Formula, Symmetry, Case, Theory, Remark, Result
MgZnGe2O4, Pm, Pm order with 58% unlike pairs, MACE-MPA-0 (machine-learned potential), -, relative energy vs. the Pm ordering with 50% heteroatomic pairs -53.23 meV/atom
tantala (Ta2O5), No. 55, "biaxial ε∥ = +1.2%, (010) plane", LDA, -, "E_strain 0.604 meV/atom; average in-plane normal stress (+ tensile, − compressive) 0.726 GPa"
FeCoB2, I-4m2, "+1% uniaxial strain along [100], other dimensions held", PBEsol, -, "density of states within about 0.2 eV of the Fermi energy 0.563 states/eV per atom; spin polarization P close to the Fermi level -44.59 %; maximum site-projected spin moment 1.513 μB; E_strain 1.082 meV/atom; uniaxial stress (+ tensile, − compressive) 4.420 GPa"
WMoO6, No. 99, -, HSE06@PBE, -, theoretical energy band gap 1.8 eV
HfSi2O6, No. 21, -, SevenNet-l3i5 (machine-learned potential), -, ΔHf -3.0 eV/atom
Sr2ZnN2, I4/mmm, +2% biaxial strain in the (100) plane, PBEsol, doubtful, average ε∞ 6.412; polarization-averaged long-wavelength refractive index 2.532
GaBO2S, No. 46, -, PBE, -, CBM effective mass 0.36 m_e
Mg2C, Fm-3m, -, r2SCAN, -, VRH shear modulus G 89.64 GPa; Hill Young's modulus EH 207.2 GPa; C11 303.6 GPa; C12 -1.23 GPa; C44 61.89 GPa
Al4Sb3P, P-43m, +2% uniaxial strain along [111], PBE+D3, -, volume 27 Å^3/atom
NaMgP, No. 186, "biaxial ε∥ = +2.25%, (0001) plane", LDA, doubtful, average ε∞ 7.649; polarization-averaged long-wavelength refractive index 2.766
NaLiC2, No. 15, -, LDA, doubtful: it includes the strain energy of another functional's geometry, ΔHf 0.2 eV/atom
WSSe, -, sheet, PBE, -, a 3.252 Å; unit cell dimension b 5.624 Å; average distance from each atom to its closest neighbor 2.460 Å; thickness d from the bottommost to the topmost atom 3.393 Å
RuNbO4, Cmmm, +2% biaxial strain in the (001) plane, r2SCAN, -, density of states within about 0.2 eV of the Fermi energy 0.373 states/eV per atom; spin polarization P close to the Fermi level -65.97 %; maximum site-projected spin moment 1.030 μB
fcc calcium, -, "ε_[001] = -3%, uniaxial", SevenNet-0 (machine-learned potential), -, "E_strain 1.423 meV/atom; uniaxial stress (+ tensile, − compressive) -0.351 GPa"
SiGe, P-3m1, -, GFN1-xTB (tight binding), -, volume 23 Å^3/atom
HfNbTi2O8, Cmm2, -, PBE, -, ΔHf -3.0 eV/atom